Calculated properties

Crystal; Space group; System; Method; Remark; Result; experiment
TiWSi4; Cmmm; -; r2SCAN+rVV10; -; density of states within about 0.2 eV of the Fermi level 0.344 states/eV per atom; -
HfTa4N5; I4/mmm; at 3 GPa; PW91; -; density of states within about 0.2 eV of the Fermi level 0.330 states/eV per atom; -
MoCo2Al; Fm-3m; -; PW91; -; "density of states within about 0.2 eV of the Fermi level 0.958 states/eV per atom; mean Fermi velocity 2.342 10⁵ m/s; spin polarisation near the Fermi level 10.26 %; largest spin moment on one atom 1.066 μB"; -
C2GeSi5; Cm; -; WC; -; density of states within about 0.2 eV of the Fermi level 0.257 states/eV per atom; -
iron arsenide; P63/mmc; -; PBEsol; -; "density of states within about 0.2 eV of the Fermi level 0.899 states/eV per atom; mean Fermi velocity 3.246 10⁵ m/s; spin polarisation near the Fermi level -35.48 %; largest spin moment on one atom 1.009 μB"; FeAs (MnP type, Pnma): ordered moment = 0.5 μB (for Fe, double helix magnetic order)
Ca2P; R-3m; -; WC; -; "density of states within about 0.2 eV of the Fermi level 0.625 states/eV per atom; mean Fermi velocity 2.907 10⁵ m/s"; -
platinum diarsenide; Pnnm; on the lattice of NiAs2; PBE; -; density of states within about 0.2 eV of the Fermi level 0.109 states/eV per atom; -
BaPt5; P6/mmm; -1.5% biaxial strain in the (0001) plane; PBE; -; "density of states within about 0.2 eV of the Fermi level 0.655 states/eV per atom; energy relative to the unstrained cell 6.360 meV/atom; mean in-plane stress, positive in tension -3.350 GPa"; -
IrPdGeSi; Pmn21; -; LDA; -; density of states within about 0.2 eV of the Fermi level 0.191 states/eV per atom; -
TaNbCN; R3m; -2% biaxial strain in the (10-10) plane; PBE; -; "density of states within about 0.2 eV of the Fermi level 0.299 states/eV per atom; mean Fermi velocity 7.712 10⁵ m/s; energy relative to the unstrained cell 17.03 meV/atom; mean in-plane stress, positive in tension -12.37 GPa"; -
Sn2GeSi; Pmm2; -; PBEsol+SOC; -; density of states within about 0.2 eV of the Fermi level 0.068 states/eV per atom; -
copper antimony diselenide; R3m; -; optB88-vdW; -; "density of states within about 0.2 eV of the Fermi level 0.454 states/eV per atom; mean Fermi velocity 3.754 10⁵ m/s"; -
CuBi; R-3m; -; rSCAN; -; "density of states within about 0.2 eV of the Fermi level 0.452 states/eV per atom; mean Fermi velocity 12.28 10⁵ m/s"; -
Nb3MoN4; Pmm2; +3% uniaxial strain along [010]; optB88-vdW; -; density of states within about 0.2 eV of the Fermi level 0.302 states/eV per atom; -
ZrGa8; I4/mmm; -; LDA; -; density of states within about 0.2 eV of the Fermi level 0.573 states/eV per atom; -
HfCoSi4; Amm2; on the lattice of HfTiSi4; PW91; -; density of states within about 0.2 eV of the Fermi level 0.555 states/eV per atom; -
elemental silver; R-3m; -1.5% uniaxial strain along [1-100]; r2SCAN; -; "density of states within about 0.2 eV of the Fermi level 0.264 states/eV per atom; mean Fermi velocity 14.02 10⁵ m/s; uniaxial stress, positive in tension -1.378 GPa"; -
TaNb3C4; Cmmm; -; rSCAN; -; density of states within about 0.2 eV of the Fermi level 0.330 states/eV per atom; -
Mn2Co5Ni; P4/mmm; -; PBEsol; doubtful; "density of states within about 0.2 eV of the Fermi level 1.504 states/eV per atom; spin polarisation near the Fermi level -14.92 %; largest spin moment on one atom 1.410 μB"; -
SbBAs2; P-3m1; -; LDA; -; density of states within about 0.2 eV of the Fermi level 0.375 states/eV per atom; -
Eu2GaAl3; R-3m; -; PBEsol; doubtful; "density of states within about 0.2 eV of the Fermi level 1.191 states/eV per atom; spin polarisation near the Fermi level 64.33 %"; -
SnPb2SiGe4; Amm2; -1.5% biaxial strain in the (010) plane; LDA; doubtful: the average over energy may be far from the value at the Fermi level itself, and can even change the other way; density of states within about 0.2 eV of the Fermi level 0.059 states/eV per atom; -
gamma-nickel; -; -; PBEsol; -; "density of states within about 0.2 eV of the Fermi level 1.649 states/eV per atom; mean Fermi velocity 2.843 10⁵ m/s; spin polarisation near the Fermi level -79.28 %; shear modulus (Hill average) 105.7 GPa; Young's modulus (Hill average) 274.5 GPa; elastic constant C11 312.6 GPa"; shear modulus = 75 GPa (fcc), Young's modulus = 210 GPa (approximate), C11 = 246.5 GPa (single crystal, 293 K, adiabatic)
Ba2RuTaO6; P4/mmm; +3% biaxial strain in the (001) plane, other dimensions held; SCAN; -; "density of states within about 0.2 eV of the Fermi level 0.488 states/eV per atom; largest spin moment on one atom 0.000 μB"; -